Within r2SCAN on r2SCAN+rVV10 geometries, a Ga atom (in CH3Ga; bonded to C, and to 2 N of the surface) of reacted GaMe3 (split into CH3Ga (on N) and 2 × CH3 (on Si)) on clean β-Si₃N₄(101̄0) surface (adsorption density 0.76 nm⁻²) (remark: other products may be lower) is found to have a ground-state Bader charge of Ga of 1.49 e, a Bader charge on core-ionised Ga, counting the hole's positive charge of 1.77 e and a Bader electron gain ΔN of the adsorbate in response to core ionization (overestimates the transferred charge) of 0.45.
aqueous [Co(C2H3O2)(OH)(H2O)4]⁺ (octahedral, singlet, ligand bound by 1 carboxyl O; ligand, in any protonation state: acetate) was studied in B3LYP-D4/C-PCM with no outer waters, where its highest normal-mode frequency (harmonic) equals 3799 cm^-1.
Within PBEsol, zinc blende ZnO co-doped with 4.17% Na and 4.17% Ga on the cation sites (cell and ions relaxed to zero stress, single Zn₄₄Na₂Ga₂O₄₈ SQS cell) (remark: the same calculation in HSE06 missed its lab check) is found to have a theoretical band gap (counting any defect levels) of 0.39 eV.
Within optB88-vdW//rev-vdW-DF2, AlH(CH3)2I adsorbed on Al/Cu-terminated η2-CuAl(001) (axes b < c < a) (remark: the same calculation in rev-vdW-DF2 missed its lab check) is found to have a formation energy ΔEf with respect to solid aluminum and gaseous CH₄, HI and H₂ of -2.00 eV.
Within HISS, nitrogen interstitial close to the SiO₂/Si₃N₄ interface (3.1 Å inward from interface 1 in amorphous Si₃N₄, bonded to 1 N + 2 Si at q = +1 and to 3 Si at q = -3) (remark: one site in one model; the same calculation in HSE06 missed its lab check) is found to have an effective U for charge state 0 of 0.83 eV, an effective U for charge state -1 of 1.98 eV and an effective U for charge state -2 of -0.25 eV.
Within PBEsol, a kink in a step parallel to the [011] direction on the (100) facet of Ir [Fm3̄m, No. 225] (vicinal model: unreconstructed (29 5̄ 3), interkink distance = 10.8 Å, terrace width = 9.8 Å, Ir site average for coordination 7 within 3.25 Å) is found to have a displacement u⊥ from the bulk lattice site (normal to the vicinal plane, positive outwards) of -0.17 Å, an average bond length change relative to bulk of -2.5 % and a centroid of the occupied d-projected DOS with respect to EF of -2.87 eV.
Mn at the Ga position (Mn_{Ga}) in GaN (defect conc. 1E20/cm3, q = +2, 2 unpaired e⁻, excl. free-carrier scattering) was studied in HSE06 (partly with r2SCAN force constants) + T-matrix and Boltzmann transport (remark: the same calculation in r2SCAN missed its lab check on dopants that give free carriers; the defect's scattering is probably a little low; leaves out scattering by the defect's spin or reorientation; the change in the bonds probably reaches beyond the atoms calculated; from a small supercell, whose images affect the defect strongly), where its ⟨τph-def⁻¹⟩ at 1 THz (IFC perturbation only) equals 0.013 ns⁻¹, its ⟨τph-def⁻¹⟩ at 1.5 THz (IFC perturbation only) equals 0.078 ns⁻¹, its ⟨τph-def⁻¹⟩ at 2 THz (IFC perturbation only) equals 0.29 ns⁻¹, its ⟨τph-def⁻¹⟩ at 3 THz (IFC perturbation only) equals 2.1 ns⁻¹, its ⟨τph-def⁻¹⟩ at 4 THz (IFC perturbation only) equals 12 ns⁻¹ and its ⟨τph-def⁻¹⟩ at 6 THz (IFC perturbation only) equals 53 ns⁻¹.
chlorine transfer from cyclo[C(CH₃)(SiCl)CHCHCHCH]* to the Si-terminated ZrSi₂(021) surface (axes c < a < b), giving cyclo[C(CH₃)(Si)CHCHCHCH]* + Cl* was studied in harmonic transition-state theory on optB88-vdW//rev-vdW-DF2 (remark: the same calculation in rev-vdW-DF2 missed its lab check on barriers), where its log10 k_fwd (s⁻¹) at 200 °C equals 10.5, its log10 k_fwd (s⁻¹) at 300 °C equals 11.1, its log10 k_fwd (s⁻¹) at 400 °C equals 11.5 and its log10 of the reverse rate coefficient in s⁻¹ per surface site at 300 °C, for unit coverages of the reacting species equals 2.6.
Within HSE06, Si at the Al position neighboring an O vacancy (Si_{Al}–V_{O}) in theta-Al₂O₃ (charge 0, spin 1/2, on the Al site with 4 O at a mean 1.77 Å and the O site with 3 Al at a mean 1.79 Å, about C1 symmetry, nucleus: Al with 5 O at 1.87 to 2.04 Å, with the most spin) (remark: the isotropic part lacks core polarization) is found to have an a_iso(²⁷Al) of 540 MHz and a ²⁷Al anisotropic hyperfine constant b (A∥ = a + 2b) of 22.9 MHz.
Within HSE06, Te on Si's site next to interstitial F in diamond cubic Si [Fd-3m] (charge 0, spin 1/2, about C3v symmetry, nucleus: Si with 4 Si at 2.35 to 2.36 Å, 5.78 Å from the atom with the most spin, mean of 3 alike) (remark: the cell is far too small for this state; sensitive to the k-mesh; rough, as it's sensitive to the k-mesh; the isotropic part lacks core polarization) is found to have a smallest-magnitude principal value of the ²⁹Si hyperfine tensor of -23.7 MHz, a median-magnitude eigenvalue of A(²⁹Si) of -23.8 MHz and a ²⁹Si A-tensor eigenvalue of greatest magnitude of -24.6 MHz.
Within r²SCAN, boron at a Σ = 7 (111) twist boundary in an fcc copper bicrystal (1.16 nm² per solute atom) (remark: this method missed its lab check) is found to have a solute trapping energy at the most stable trap site relative to an interstitial site in bulk Cu, negative if trapped of -0.59 eV.
The band of the symmetric N-C stretch of CH3 bonded to N (3 modes per cell) at the reacting site after the step Ge-O-H* + Hf(NMe2)4 → Ge-O-Hf(NMe2)3* + HNMe2 (earlier: GeCl4 binds at O-H and loses Cl as HCl, then H2O replaces the grafted group's Cl with OH, releasing HCl (three times)) on Q³ α-cristobalite SiO₂(101) surface (4.9 SiOH nm⁻²) (computational cell 1.6 nm² in area) was studied in r2SCAN+rVV10 (remark: not checked against measurements; the product may have lower forms), where its infrared intensity per cell for polarization perpendicular to the surface equals 180 km/mol.